formula	symmetry	system	functional	result
Bi2InS4I	C2/m	-	DFT-PBEsol	cell volume per atom 26.6 Å³ per atom
Sn3Ge3Cl16	P1	+3% uniaxial strain along [100]	r2SCAN+rVV10	lattice constant a 6.519 Å; b 6.953 Å; lattice parameter c 13.05 Å; ρ 3.251 g/cc; average distance from each atom to its closest neighbor 2.359 Å; shortest Ge–X distance (X in the first shell) 2.187 Å
HoSH	P-6m2	-	BEEF-vdW	cell volume per atom 15.4 Å³ per atom
Ag4In3Sn3	P3m1	-	PET-OMat-S (machine-learned potential)	wavenumber of the lowest-lying optical phonon at the Brillouin zone centre (negative if imaginary) 31.09 cm⁻¹